Calculated properties

Q: What does HSE06-D3(BJ)//r2SCAN+rVV10 with a CCSD(T) cluster correction give for the reaction O-VCl3* + NH3 → O-VCl2(NH2)* + HCl (co-reactant's ligand exchange; following O-H* + VCl4 → O-VCl3* + HCl; the grafted V is bonded to one O and one OH of the surface) on OH-terminated α-cristobalite SiO₂(101), 4.9 single SiOH/nm² (1.63 nm² supercell) (remark: not checked against measurements)?
A: The adsorption energy before reaction (negative if bound) is -1.32 eV, the reaction energy (from the separated reactants to the separated products) is 0.45 eV, the reaction energy (from the separated reactants to the adsorbed products, before desorption) is 0.27 eV and the desorption energy of the gaseous product is 0.18 eV.